Calculated properties

According to HSE06 on r²SCAN geometries, an In atom (neighbours O at 2.13, 2.14, 2.14, 2.21, 2.21 and 2.51 Å; nearest metal Zn at 3.14 Å; 4.32 Å from the defect) at interstitial H (charge 0; as H on metal; nearest metals Zn at 1.7 Å, Zn at 1.8 Å, Zn at 2.9 Å, In at 3.1 Å and Zn at 3.2 Å) in amorphous InZnO_x (In/Zn = 1/2) (remark: a learned potential made the glass; this form is never the stable one in HSE06) has a net s spin on the atom (in its PAW sphere) of -0.002 electrons, a net p spin on the atom (in its PAW sphere) of -0.001 electrons and a net d spin on the atom (in its PAW sphere) of 0.000 electrons.

According to CCSD(T) with measured sublimation enthalpies and rev-vdW-DF2's formation energy of the solid, the reaction TaF5(g) + 13/2 SiH3Cl(g) → TaSi2(s) + 5/4 SiF4(g) + 13/4 SiH2Cl2(g) + 13/2 H2(g) has a reaction enthalpy at 298 K of -3.96 eV.

According to r²SCAN, an O atom (neighbours Ga at 1.83 Å (which has 4 O), Zn at 1.90 Å (3 O), Zn at 2.01 Å (4 O); 2.82 Å from the defect) at an O vacancy (charge 0; the missing O was bonded to 1 Ga and 3 Zn; nearest metals Zn at 1.5 Å, Ga at 1.7 Å, Zn at 2.0 Å, Zn at 3.1 Å and Zn at 3.2 Å) in amorphous GaZnO_x (Ga/Zn = 1/2) (remark: such values missed their lab check; a learned potential made the glass) has a quadrupole coupling C_Q of ¹⁷O of 4.15 MHz and a field-gradient asymmetry η of 0.08.

According to transition-state theory on ωB97M-V//r²SCAN+rVV10, the reaction NH2* + phenol → OPh* + NH3 on a-Si3N4 slab terminated by NH2 (4.3 nm⁻²) and NH (4.3 nm⁻²) (1.16 nm² surface unit cell, gas-phase pressure of 10 Pa) (remark: not checked against measurements; its edge-sharing tetrahedra may be unusually reactive; one patch of a glass that a learned potential made; the slab has a lower form; with estimated vibrations) has a Arrhenius activation energy of desorption of the gaseous product (250 °C) of 0.44 eV and a log10 of the rate constant of desorption of the gaseous product in s⁻¹ (250 °C) of 12.0.

At the PBE0-D3(BJ) on r²SCAN+rVV10 geometries level, one Cl2 molecule in fluorosilicate glass (SiOF) with 7% F (modelled as Si36F8O68) (at one cell's bottleneck, in a ring of 11 Si and 11 O atoms, centred 2.14 Å from the nearest atom of the undisturbed glass, closest contact Cl to O 2.73 Å) (remark: not checked against measurements; the glass is a bond-switching model) shows a barrier to permeation (highest point of the easiest path through the glass, relative to the free gas) of 1.53 eV and a barrier to diffusion (highest point of the easiest path through the glass, relative to the lowest site) of 2.03 eV.

According to transition-state theory on rev-vdW-DF2//r²SCAN+rVV10, the reaction O-[C5H15N2Si]* + Ru(EtCp)2 → O-Ru(EtCp)* + [C5H15N2Si]EtCp (Ru(EtCp)2 = bis(ethylcyclopentadienyl)ruthenium) at a full inhibitor layer of tris(dimethylamino)(methyl)silane (bound by SiMe(NMe2)3 + H* → SiC5H15N2* + C2H7N; 1.4 per nm²), less one molecule per cell, on amorphous SiO2 with 4.1 OH/nm² (1.45 nm² surface unit cell, gas-phase pressure of 10 Pa) (remark: not checked against measurements; from a constrained structure, not a true saddle; one patch of a glass that a learned potential made; the final products' energy is unknown; the slab has a lower form; with estimated vibrations) has a log10 of the net rate per site in s⁻¹, ignoring competing reactions (150 °C) of -49.9, a log10 of the net rate per site in s⁻¹, ignoring competing reactions (250 °C) of -40.7 and a log10 of the net rate per site in s⁻¹, ignoring competing reactions (350 °C) of -34.4.

According to harmonic transition-state theory on optB88-vdW//rev-vdW-DF2, cleavage of fluorine from surface-bound SiF3I, with SiF2I and F both staying adsorbed, on tetragonal WSi2(112) terminated by silicon (remark: the same calculation in rev-vdW-DF2 missed its lab check on barriers) has a log10 of the forward rate constant in s⁻¹ (200 °C) of 3.0, a log10 of the forward rate constant in s⁻¹ (300 °C) of 4.7, a log10 of the forward rate constant in s⁻¹ (400 °C) of 5.8, a log10 of the backward rate constant in s⁻¹ (300 °C, per site at unit coverages) of -5.3 and a log10 of the reaction probability per collision from the gas (300 °C) of -7.8.

At the r²SCAN+rVV10 level, one W atom on free-standing graphene with a single C vacancy under 6% biaxial tensile strain (where the atom settles on the sheet) (remark: this method missed its lab check) shows a distance from the sheet's mid-plane of 1.00 Å.

According to r²SCAN-D4//ωB97X-D3(BJ), gaseous MoOCl(NMe2) (name: chloro(dimethylamido)oxomolybdenum) (remark: not checked against measurements) has an anion vertical detachment energy of 1.32 eV.

At the r²SCAN+SOC level, 211 MAX phase Nb2AlC (remark: not checked against measurements) shows a ballistic conductance per area (across the (0001) plane) of 0.249 ×10¹⁵ S/m², a ballistic conductance per area (across the (10-10) plane) of 0.663 ×10¹⁵ S/m², a ballistic conductance per area (across the (11-20) plane) of 0.673 ×10¹⁵ S/m², a ballistic conductance per area (across the (10-11) plane) of 0.655 ×10¹⁵ S/m² and a ballistic conductance per area (mean over all planes) of 0.561 ×10¹⁵ S/m².

At the harmonic transition-state theory on r²SCAN+rVV10//rev-vdW-DF2 level, the reaction Ru(C2H5)Cp(CO)2* → RuCp(CO)2* + C2H5* on Ru(0001) precovered with 10.1 H per nm² (1.59 nm² cell) (remark: the same calculation in rev-vdW-DF2 missed its lab check on clean surfaces' barriers; the search may have missed a lower arrangement of the layer; may be too fast, as any rise to the separated fragments isn't counted) shows a log10 of the forward rate constant in s⁻¹ (200 °C) of 8.2, a log10 of the forward rate constant in s⁻¹ (300 °C) of 9.1, a log10 of the forward rate constant in s⁻¹ (400 °C) of 9.7 and a log10 of the reaction probability per collision from the gas (300 °C, if the layer doesn't block it) of 0.0.

According to harmonic transition-state theory on r²SCAN+rVV10//rev-vdW-DF2, the reaction RhCp(CO)2* → RhCp(CO)* + CO* on Rh(111) precovered with 5.1 O per nm² (surface cell area 1.57 nm²) (remark: the same calculation in rev-vdW-DF2 missed its lab check on clean surfaces' barriers; the saddle has no imaginary mode on a rigid slab; the slab's lower magnetic state isn't used; may be too fast, as any rise to the separated fragments isn't counted) has a log10 of the forward rate constant in s⁻¹ (200 °C) of 12.2, a log10 of the forward rate constant in s⁻¹ (300 °C) of 12.3, a log10 of the forward rate constant in s⁻¹ (400 °C) of 12.3 and a log10 of the reaction probability per collision from the gas (300 °C, if the layer doesn't block it) of 0.0.

According to HSE, the F-for-O substitution in amorphous In-Zn oxide with 1 In to every 5 Zn (O site, d(O–Zn) = 1.96, 1.99, 2.01, 2.09 Å in the pristine structure) (remark: a learned potential made the glass; not checked against measurements; one site in one model; includes a lasting rearrangement of the glass) has a transition level below conduction band (+1/-1) of -0.99 eV.

At the LAK on r²SCAN geometries level, a Ga atom (bonded to 5 O; 2.54 Å from the defect) at interstitial H (charge +1; as a hydroxyl; nearest metals Ga at 2.5 Å, Ga at 2.5 Å, Ga at 2.7 Å, Ga at 2.8 Å and Ga at 3.1 Å) in amorphous In-Ga oxide (In:Ga = 1:5) (remark: such values missed their lab check; a learned potential made the glass) shows a quadrupole coupling C_Q of ⁷¹Ga of 10.5 MHz.

According to r²SCAN+rVV10, a 3-atom Ir cluster on monolayer MoSe2 (lowest form found, unreacted with the surface) (remark: this method missed its lab check; rests on an intact structure that is metastable against reacting with the surface) has a binding energy per atom against isolated adatoms (positive if bound) of 1.08 eV.

According to HSE06-D3(BJ)//r²SCAN+rVV10, the reaction In(C2H5)* + F* + C2H6(g) → In(C2H5)2* + HF(g) at a top In atom (originally bonded to 6 F) on InF3(01-12) surface (1.17 nm² surface cell) (remark: not checked against measurements; a state may be metastable) has a reaction energy of the ligand's uptake of 2.02 eV.